Calculated properties

Crystal & Symmetry & System & Theory & Remark & Result \\
\hline
Sc2Mg4N & I4/mmm, no. 139 & - & r²SCAN & - & DOS near EF (about ±0.2 eV) 0.924 states/eV per atom; Voigt–Reuss–Hill shear modulus 38.52 GPa; VRH Young's modulus 94.83 GPa; C11 102.3 GPa; C12 49.36 GPa; C13 37.66 GPa \\
Ta5V3 & P4/mmm, no. 123 & - & RPA@r2SCAN & - & formation energy 0.03 eV atom⁻¹ \\
ordered In0.6Ga0.4P0.8As0.2 & I-4m2, no. 119 & - & PBEsol & - & volume 23.7 Å3/atom \\
BiSr3O6 & R-3, no. 148 & uniaxially strained by -1% along [0001] & PBEsol & - & total energy per atom referenced to zero strain 0.550 meV/atom; uniaxial stress (+ tensile, − compressive) -0.885 GPa \\
CaSbO3 & R-3 & - & r2SCAN+D3(BJ) & - & volume 13.9 Å3/atom \\
Zn4SSe3 & Amm2 & -1% uniaxial strain along [010] & Stillinger-Weber (force field) & - & volume 22.0 Å3/atom \\
Ga2Ca5P4 & Cmce, no. 64 & - & PBEsol & - & volume 26.2 Å3/atom \\
Co5Pt4Ni & P3m1 & - & PBEsol & doubtful & DOS near EF (about ±0.2 eV) 0.942 states/eV per atom; spin polarization near the Fermi level -61.16 % \\
AgCo2Nb & Fm-3m, no. 225 & - & r²SCAN & - & volume 13.4 Å3/atom \\
GeClBr & C2/m & - & r2SCAN+rVV10 & - & a-axis lattice constant 12.16 Å; unit-cell parameter b 3.902 Å; c 7.408 Å; D_calc 3.610 g/cm3; avg. NN distance rNN 2.463 Å; β angle of the conventional unit cell 100.2 degrees \\
Al2Rh4FeHg & P4/mmm, no. 123 & - & r²SCAN & - & transverse sound velocity vt of the polycrystalline aggregate 2.820 km/s; Debye temperature ΘD from the average sound velocity 388.0 K \\
Al5Au3 & Pmmm, no. 47 & - & r²SCAN & - & DOS near EF (about ±0.2 eV) 0.319 states/eV per atom \\
eta-Sn4Au & Ccce, no. 68 & under +1.8% shear between [001] and [100] & PBEsol & - & calculated VBM–CBM gap 0.00 eV \\
AuPd3Mg4 & R-3m, no. 166 & - & PET-MAD-S 1.6 (machine-learned potential) & - & bulk elastic modulus 90 GPa \\
V2AgScO7 & C2, no. 5 & uniaxially strained by -1.6% along [100] & mBJ & - & calculated VBM–CBM gap 1.98 eV \\
wurtzite BP & P6_3mc, no. 186 & under +2.25% shear between [1-100] and [11-20] & PBEsol & - & direction-averaged hole mass mh (harmonic mean) 0.362 m_0; total energy per atom referenced to zero strain 3.188 meV/atom; τ 3.938 GPa \\
Cu5Ag5Sn2 & Pmmm & - & SevenNet-0 (machine-learned potential) & - & lowest optical phonon frequency at Γ (imaginary shown as negative) 40.06 cm^-1 \\
Mg8SeTe7 & Pmm2 & +1.5% uniaxial strain along [010] & r2SCAN0 & - & calculated VBM–CBM gap 3.97 eV \\
InScTe2 & P-3m1, no. 164 & - & PBEsol & - & bulk elastic modulus 37 GPa \\
Au4CuAg4 & I-42m & - & HSE06 & - & calculated VBM–CBM gap 0.00 eV \\
MoRuCo & P63/mmc & +0.75% uniaxial strain along [1-100] & vdW-DF2 & - & calculated VBM–CBM gap 0.00 eV \\
K2Ru4As3P & Amm2 & - & r²SCAN & - & formation energy -0.56 eV atom⁻¹ \\
Ba2Cu2PBiO & Cm & - & r²SCAN & - & volume 24.5 Å3/atom \\
SrBi2TiO6 & R3 & - & PBEsol & - & volume 14.7 Å3/atom \\
Zr2La2O7 & Fd-3m, no. 227 & ε_biax = -2% in the (001) plane & HSE06 & doubtful & direction-averaged hole mass mh (harmonic mean) 0.798 m_0 \\
Nb2Fe3Co & P63/mmc & at 12 GPa & PBEsol & - & a-axis lattice constant 4.620 Å; c 7.670 Å; D_calc 9.657 g/cm3; avg. NN distance rNN 2.428 Å; shortest Co–X distance (X in the first shell) 2.350 Å; distance from Co to its farthest first-shell neighbor 2.350 Å \\
NaBrF2 & R-3m & at 15 GPa & SCAN+rVV10 & - & calculated VBM–CBM gap 0.85 eV \\
BiGaSeO6 & P312 & - & HSE06 & - & bulk elastic modulus 159 GPa \\
C2N4O4S3 & C2/c & -2% biaxial strain in the (001) plane & HSE06+D3 & - & calculated minimum vertical band gap 2.739 eV; total energy per atom referenced to zero strain 1.318 meV/atom; avg. in-plane stress (+ = tension) -0.451 GPa \\
SrBaNaO6At & F-43m, no. 216 & - & HSE06 & doubtful & direction-averaged hole mass mh (harmonic mean) 1.581 m_0 \\
Ag2SrSe2 & C2/c, no. 15 & - & r²SCAN & - & direction-averaged hole mass mh (harmonic mean) 0.593 m_0 \\
C10H18Br2N4Te2Sn & P-1, no. 2 & - & r2SCAN+D3(BJ) & - & calculated minimum vertical band gap 3.144 eV \\